Computed values

Compound & Case & Method & Remark & Result \\
\hline
amorphous Al$_{2}$O$_{3}$ film surface carrying 7.2 fluorine atoms per nm² & ligand transfer F* + SiHCl(CH3)2 → Cl* + SiHF(CH3)2, which hands Cl to a top Al atom (originally bonded to 2 O and 2 F), 1.11 nm^2 surface supercell & ωB97M-V//r2SCAN+rVV10 & r2SCAN+rVV10 missed its lab check on barriers; one patch of a glass that a learned potential made; the barrier may be largely the molecule's release from another site; the surface is metastable, as it has a lower form & activation energy from the adsorbed state 0.99 eV; ΔE$_{TS}$ (relative to the separated reactants) 0.07 eV; reverse activation energy from the adsorbed products 0.67 eV \\
amorphous SiO$_{2}$ with 4.1×10¹⁴ OH/cm² & reaction [C4H9O3P]H* + Ru(EtCp)(dmpd) → [C4H9O3P]Ru(EtCp)* + Hdmpd (Ru(EtCp)(dmpd) = (2,4-dimethylpentadienyl)(ethylcyclopentadienyl)ruthenium) at a full inhibitor layer of butylphosphonic acid (bound by BuPO3H2 + OH* → PC4H10O3* + H2O; 3.4 per nm²), simulation cell cross-section 1.45 nm² & r2SCAN+rVV10 & an unconfirmed saddle; one patch of a glass that a learned potential made; the slab has a lower form & H–C distance of the forming or breaking bond in the activated complex 2.09 Å; Ru–O distance of the forming or breaking bond in the activated complex 2.46 Å; O–H distance of the forming or breaking bond in the activated complex 0.99 Å; shortest reacting Ru–C bond distance in the transition-state structure, of 5 2.14 Å; longest reacting Ru–C distance at the TS (of 5) 3.59 Å \\
Mn/Co(0001) surface alloy with 0.25 ML Mn in the top layer & - & RPBE & the added element's arrangement is assumed & work function Φ 4.51 eV \\
CCHCO(a) → CHC(a) + CO(a) on the ruthenium (0001) surface & - & r2SCAN+rVV10//rev-vdW-DF2 & not checked against measurements & ΔE$_{rxn}$ (species adsorbed separately) -0.59 eV \\